Relaxed structures from a DFT study of a free-standing 1.87 nm thick (01-11) film of Ta2N (P-3m1); 24 atomic layers, both faces Ta-terminated and cut 0.18 Å above the next N layer

They can include metastable forms, forms that only their symmetry keeps from distorting, and reference structures, such as a clean host or a free molecule. Many lattices were held, and may come from another functional.

A film (8 N and 16 Ta atoms), relaxed in PBEsol:
24
Lattice="3.0754 0 0 1.5377 5.5731 0 0 0 31.7" pbc="T T F"
N 3.075 3.308 7.58
Ta 1.538 1.854 7.704
Ta 1.538 4.789 7.946
Ta 3.075 3.207 9.894
N 1.538 4.717 10.022
Ta 1.538 0.664 10.211
Ta 1.538 4.506 12.188
N 1.538 0.444 12.365
Ta 3.075 1.954 12.531
Ta 1.538 0.228 14.522
N 3.075 1.742 14.691
Ta 1.538 3.255 14.853
Ta 3.075 1.527 16.847
N 1.538 3.04 17.009
Ta 3.075 4.554 17.178
Ta 1.538 2.828 19.169
N 3.075 4.338 19.335
Ta 3.075 0.276 19.512
Ta 3.075 4.118 21.489
N 3.075 0.065 21.678
Ta 1.538 1.575 21.806
Ta 1.538 5.566 23.754
Ta 3.075 2.928 23.996
N 1.538 1.474 24.12

A film (8 N and 16 Ta atoms), relaxed in r2SCAN:
24
Lattice="3.0754 0 0 1.5377 5.5731 0 0 0 31.7" pbc="T T F"
N 3.075 3.4 7.525
Ta 1.538 1.928 7.642
Ta 1.538 4.896 7.88
Ta 3.075 3.277 9.855
N 1.538 4.799 9.976
Ta 1.538 0.757 10.164
Ta 1.538 4.548 12.162
N 1.538 0.501 12.338
Ta 3.075 2.023 12.505
Ta 1.538 0.234 14.51
N 3.075 1.762 14.682
Ta 1.538 3.291 14.847
Ta 3.075 1.492 16.853
N 1.538 3.02 17.018
Ta 3.075 4.549 17.19
Ta 1.538 2.759 19.195
N 3.075 4.281 19.362
Ta 3.075 0.234 19.538
Ta 3.075 4.025 21.536
N 1.538 5.556 21.724
Ta 1.538 1.505 21.845
Ta 1.538 5.46 23.82
Ta 3.075 2.854 24.058
N 1.538 1.382 24.175
